Ba3 O3 Si1 (space group Cmcm) by DD-r2SCANH with spin-orbit coupling => calculated bandgap 1.8 eV
Be2 H6 Mg1 (space group C2) by HSE06 => calculated bandgap 6.3 eV
Br1 Cl1 Cs2 F4 Os1 (space group Fmm2) by r2SCAN+rVV10 => calculated bandgap 0.6 eV
Na4 Pb5 Rh9 Tl2 (space group P6/mmm), nonmagnetic calculation by r2SCAN => calculated bandgap 0.0 eV